DFT results

## MgHg2ZnTe4 (R3m)
PBEsol results
lowest optical phonon frequency at Γ (imaginary shown as negative): 18.64 cm⁻¹